Calculated properties

Bi at a Σ = 19 (116)[11̄0] symmetric tilt GB in body-centred cubic Mo, Mo substitutional site, 3.1 Å off the boundary plane, 1 solute/0.61 nm²; r²SCAN (remark: this method missed its lab check); segregation energy from a substitutional site in bulk Mo (negative if bound) -1.53 eV